Simulation summary

Q: What does B3LYP-D4/C-PCM give for aqueous-phase Si–C scission by OH⁻ in the Si(OH)2F-CH2SiH3 cluster model of SiC or SiCO (associative attack at 1 molar etchant, with 3 more water molecules included explicitly) (remark: this method missed its lab check)?
A: The Gibbs energy rise at 25 °C (between the two points that set ωB97M-V's barrier) is 139.5 kJ/mol.

Task: estimate the B3LYP-D4/C-PCM result for the reaction of the SiO2 model cluster Si(OH)2F-OSiH3 with HF2⁻ and NH4⁺ in water that breaks the Si–O bond (1 M pre-complexed etchant, +3 explicit H2O, associative route) (remark: this method missed its lab check).
Answer: Gibbs energy rise at 25 °C (between the two points that set ωB97M-V's barrier) 47.8 kJ/mol

Task: estimate the B3LYP-D4/C-PCM result for the breaking of the In-N bond in a cluster model of InN, In(OH)F(H2O)-NHIn(OH)2(H2O), on reaction with F⁻ in the aqueous phase (3 added explicit waters, c(etchant) = 1 mol/L, via initial addition of the new group to the metal) (remark: this method missed its lab check; the metal has fewer neighbors than in many solids, so may react far more easily than its film; the metal may hold too few waters; ωB97M-V's barriers on metals are below measured ones; forms with a further bridge, which can be much lower, were left out).
Answer: Gibbs energy rise at 25 °C (between the two points that set ωB97M-V's barrier) 71.0 kJ/mol

Q: What does B3LYP-D4/C-PCM give for the aqueous cleavage of the Si-N bond of Si(NH2)2(OH)-NHSiH3 (a cluster model of silicon nitride) by water (helped by NH4⁺) (associative attack at 1 molar etchant, with 3 more water molecules included explicitly) (remark: this method missed its lab check; ωB97M-V's Si-N barriers are far below those from measured etch rates)?
A: The Gibbs energy rise at 25 °C (between the two points that set ωB97M-V's barrier) is 48.9 kJ/mol.

Task: estimate the B3LYP-D4/C-PCM result for the reaction SiH(OH)2-SiH3 + HF2⁻ (Si-Si cleavage, aqueous, Si cluster model) (associative attack at 1 molar etchant, with 3 more water molecules included explicitly) (remark: this method missed its lab check).
Answer: Gibbs energy rise at 25 °C (between the two points that set ωB97M-V's barrier) 73.1 kJ/mol

Q: What does B3LYP-D4/C-PCM give for the wet-etch step in which aqueous HF2⁻ breaks the Ge-Si bond of the SiGe cluster model GeF3-SiH3 (associative attack at 1 molar etchant, with 3 more water molecules included explicitly) (remark: this method missed its lab check; ωB97M-V's barriers for Ge and SiGe are far above those from measured etch rates)?
A: The Gibbs energy rise at 25 °C (between the two points that set ωB97M-V's barrier) is 161.4 kJ/mol.

Task: estimate the B3LYP-D4/C-PCM result for the aqueous cleavage of the Sn-O bond of Sn(CH3)(OH)2-OSn(OH)2CH3 (a cluster model of a tin-oxo resist) by acid hydrolysis with H3O⁺ (3 more waters included explicitly, 1 mol dm⁻³ etchant, proceeds by hydrolysis) (remark: this method missed its lab check; rough, as its top isn't a saddle; the metal has fewer neighbors than in many solids, so may react far more easily than its film; the metal may hold too few waters; ωB97M-V's barriers on metals are below measured ones; forms with a further bridge, which can be much lower, were left out).
Answer: Gibbs energy rise at 25 °C (between the two points that set ωB97M-V's barrier) 21.4 kJ/mol

Q: What does B3LYP-D4/C-PCM give for the aqueous cleavage of the Ge-Ge bond of Ge(GeH3)F2-GeH3 (a cluster model of germanium) by HF (3 further explicit waters, etchant at 1 mol/L, direct path with no adduct) (remark: this method missed its lab check; ωB97M-V's barriers for Ge and SiGe are far above those from measured etch rates)?
A: The Gibbs energy rise at 25 °C (between the two points that set ωB97M-V's barrier) is 163.1 kJ/mol.

Task: estimate the B3LYP-D4/C-PCM result for the aqueous-phase hydrolysis of the Si-Sn linkage by water in the SiF3-SnH3 cluster representing SiGeSn (associative reaction in pure water with 3 more waters included explicitly) (remark: this method missed its lab check).
Answer: Gibbs energy rise at 25 °C (between the two points that set ωB97M-V's barrier) 57.5 kJ/mol

Q: What does B3LYP-D4/C-PCM give for Si–N bond cleavage by HF together with H3O⁺ in the silicon nitride cluster model Si(NH2)(OH)2-NHSiH3 in aqueous solution (1 M pre-complexed etchant, +3 explicit H2O, associative route) (remark: this method missed its lab check; probably overstates the barrier, as another protonated group would leave first; rough, as its top isn't a saddle; ωB97M-V's Si-N barriers are far below those from measured etch rates)?
A: The Gibbs energy rise at 25 °C (between the two points that set ωB97M-V's barrier) is 12.5 kJ/mol.

Task: estimate the B3LYP-D4/C-PCM result for the reaction SiH2(OH)-SiH3 + HF (Si-Si cleavage, aqueous, Si cluster model) (associative attack at 1 molar etchant, with 3 more water molecules included explicitly) (remark: this method missed its lab check).
Answer: Gibbs energy rise at 25 °C (between the two points that set ωB97M-V's barrier) 99.1 kJ/mol

Task: estimate the B3LYP-D4/C-PCM result for the aqueous cleavage of the Si-O bond of Si(NH2)2(OH)-OSiH3 (a cluster model of silicon oxynitride) by H3PO4 (3 further explicit waters, etchant at 1 mol/L, associative path) (remark: this method missed its lab check; probably overstates the barrier, as another protonated group would leave first; a lower path may exist).
Answer: Gibbs energy rise at 25 °C (between the two points that set ωB97M-V's barrier) 88.0 kJ/mol

Q: What does B3LYP-D4/C-PCM give for the aqueous oxidation of the Si-H bond of Si(SiH3)3-H (a cluster model of silicon) by HOCl (3 further explicit waters, etchant at 1 mol/L, one-step oxidation) (remark: this method missed its lab check; B3LYP-D4 and ωB97M-V disagree, so the saddle may be misplaced)?
A: The Gibbs energy rise at 25 °C (between the two points that set ωB97M-V's barrier) is 97.0 kJ/mol.

Q: What does B3LYP-D4/C-PCM give for the aqueous cleavage of the Hf-N bond of Hf(NH2)3-NHHf(NH2)3 (a cluster model of a nitrogen-rich nitride of Hf) by acid hydrolysis with H3O⁺ (3 more waters included explicitly, 1 mol dm⁻³ etchant, proceeds by hydrolysis) (remark: this method missed its lab check; the metal has fewer neighbors than in many solids, so may react far more easily than its film; the metal may hold too few waters; ωB97M-V's barriers on metals are below measured ones; forms with a further bridge, which can be much lower, were left out)?
A: The Gibbs energy rise at 25 °C (between the two points that set ωB97M-V's barrier) is 26.2 kJ/mol.

Q: What does B3LYP-D4/C-PCM give for the aqueous cleavage of the Ge-Ge bond of GeH2(GeH3)-GeH3 (a cluster model of germanium) by acid hydrolysis with H3O⁺ (explicit solvation by 3 extra waters, 1 molar etchant, direct channel, not via an adduct) (remark: this method missed its lab check; ωB97M-V's barriers for Ge and SiGe are far above those from measured etch rates)?
A: The Gibbs energy rise at 25 °C (between the two points that set ωB97M-V's barrier) is 196.9 kJ/mol.

Task: estimate the B3LYP-D4/C-PCM result for the aqueous cleavage of the Si-C bond of Si(CH3)2(OH)-CH3 (a cluster model of a low-k organosilicate) by OH⁻ (3 further explicit waters, etchant at 1 mol/L, direct path with no adduct) (remark: this method missed its lab check; B3LYP-D4 and ωB97M-V disagree, so the saddle may be misplaced).
Answer: Gibbs energy rise at 25 °C (between the two points that set ωB97M-V's barrier) 181.6 kJ/mol

Q: What does B3LYP-D4/C-PCM give for the aqueous cleavage of the Si-O bond of Si(OSiH3)F2-OSiH3 (a cluster model of SiO2) by water (helped by HF) (3 further explicit waters, etchant at 1 mol/L, associative path) (remark: this method missed its lab check)?
A: The Gibbs energy rise at 25 °C (between the two points that set ωB97M-V's barrier) is 62.6 kJ/mol.

Task: estimate the B3LYP-D4/C-PCM result for the aqueous oxidation of the Si-H bond of Si-H at a corner of a ten-atom cage cut from silicon and capped with H, as on a (111) face (a cluster model of silicon) by peracetic acid (3 further explicit waters, etchant at 1 mol/L, one-step oxidation) (remark: this method missed its lab check; B3LYP-D4 and ωB97M-V disagree, so the saddle may be misplaced).
Answer: Gibbs energy rise at 25 °C (between the two points that set ωB97M-V's barrier) 97.8 kJ/mol

Q: What does B3LYP-D4/C-PCM give for the aqueous-phase hydrolysis of the Ge-Si linkage by water in the GeHF2-SiH3 cluster representing SiGe (associative reaction in pure water with 3 more waters included explicitly) (remark: this method missed its lab check; ωB97M-V's barriers for Ge and SiGe are far above those from measured etch rates)?
A: The Gibbs energy rise at 25 °C (between the two points that set ωB97M-V's barrier) is 184.6 kJ/mol.

Q: What does B3LYP-D4/C-PCM give for the aqueous cleavage of the Mo-O bond of MoO2(OH)-OMoO2OH (a cluster model of MoO3) by H3PO4 (3 further explicit waters, etchant at 1 mol/L, a path on which the metal first binds the new group) (remark: this method missed its lab check; the metal has fewer neighbors than in many solids, so may react far more easily than its film; the metal may hold too few waters; ωB97M-V's barriers on metals are below measured ones; forms with a further bridge, which can be much lower, were left out)?
A: The Gibbs energy rise at 25 °C (between the two points that set ωB97M-V's barrier) is 3.1 kJ/mol.

Task: estimate the B3LYP-D4/C-PCM result for the reaction of H3O⁺(aq) with the InN model cluster In(OH)2(H2O)-NHIn(OH)2(H2O) that hydrolyzes the In–N bond (3 more waters included explicitly, 1 mol dm⁻³ etchant, proceeds by hydrolysis) (remark: this method missed its lab check; the metal has fewer neighbors than in many solids, so may react far more easily than its film; the metal may hold too few waters; ωB97M-V's barriers on metals are below measured ones; forms with a further bridge, which can be much lower, were left out).
Answer: Gibbs energy rise at 25 °C (between the two points that set ωB97M-V's barrier) 75.2 kJ/mol

Task: estimate the B3LYP-D4/C-PCM result for the splitting of the germanium–hydrogen bond of Ge(SiH3)(OH)2–H (a cluster mimicking SiGe) by the HF2⁻ anion in water (associative attack at 1 molar etchant, with 3 more water molecules included explicitly) (remark: this method missed its lab check; ωB97M-V's barriers for Ge and SiGe are far above those from measured etch rates).
Answer: Gibbs energy rise at 25 °C (between the two points that set ωB97M-V's barrier) 117.3 kJ/mol

Q: What does B3LYP-D4/C-PCM give for hydrolytic Si–N scission mediated by aqueous HF in a Si(NH2)3-NHSiH3 cluster representing silicon nitride (associative attack at 1 molar etchant, with 3 more water molecules included explicitly) (remark: this method missed its lab check; ωB97M-V's Si-N barriers are far below those from measured etch rates)?
A: The Gibbs energy rise at 25 °C (between the two points that set ωB97M-V's barrier) is 38.8 kJ/mol.

Q: What does B3LYP-D4/C-PCM give for the aqueous cleavage of the Ti-N bond of Ti(OH)3-NHTi(OH)3 (a cluster model of the oxidised surface of a nitride of Ti) by acetic acid (3 added explicit waters, c(etchant) = 1 mol/L, via initial addition of the new group to the metal) (remark: this method missed its lab check; a lower path may exist; the metal has fewer neighbors than in many solids, so may react far more easily than its film; the metal may hold too few waters; ωB97M-V's barriers on metals are below measured ones; forms with a further bridge, which can be much lower, were left out)?
A: The Gibbs energy rise at 25 °C (between the two points that set ωB97M-V's barrier) is 12.0 kJ/mol.